Task: estimate the HSE06+D3 result for CdI2-type silicon(IV) sulfide (-0.5% uniaxial strain along [11-20]).
Answer: average Poisson strain 0.074 %

Q: What does DFT (r2SCAN) give for BaPtZn [P63/mmc] (+2% uniaxial strain along [11-20])?
A: The average Poisson strain is -0.796 %.